Computed values

Crystal, Space group, Functional, Result, experiment
chalcopyrite AgGaSe₂, -, r2SCAN shifted to the HSE06 gap, long-wavelength index of refraction 2.68; electronic contribution to the dielectric constant 7.17; index of refraction n for 589 nm light 2.96; birefringence Δn at long wavelengths 0.038; optical birefringence at 589 nm 0.132; lowest photon energy with direct absorption coefficient α_dir ≥ 1 μm⁻¹ 1.56 eV, "refractive index = 2.57 (chalcopyrite), electronic permittivity = 6.8 (chalcopyrite), size of the birefringence = 0.033 (single crystal, negative (ne < no))"
O₆ScSr₂W, "P1̄, triclinic", r2SCAN+U, average QTAIM charge of Sr 1.63 e; average QTAIM charge of Sc 2.09 e; average QTAIM charge of W 2.86 e; average QTAIM charge of O -1.37 e, -
Sr2Co3RuGe4, P-4m2, r²SCAN, mean Sr Bader volume 17.9 Å3; mean Co Bader volume 14.7 Å3; mean Ru Bader volume 19.6 Å3; mean Ge Bader volume 20.6 Å3, -
LaPd2Bi2, P4/nmm, r2SCAN+rVV10, ε2^inter(3 eV) 11; ε2^inter(5 eV) 8.3, -